When the recoil ejection of SiF from the surface of hydrogen-terminated silicon (111) surface (one H per topmost atom) after replacing 5.2 hydrogen atoms per square nanometer with fluorine (kick along the outward normal to the group SiF as a whole, which has 3 Si-Si bonds to the surface and whose Si lies 1.62 Å below the highest atom, 1.15 nm² cell at 0 K) is calculated with r²SCAN, the mean length of its Si-Si bonds to the surface (before the kick) is 2.35 Å, the Si-F bond length within the group (before the kick) is 1.62 Å and the summed Bader atomic charges of the moiety before the momentum kick is -0.18 e.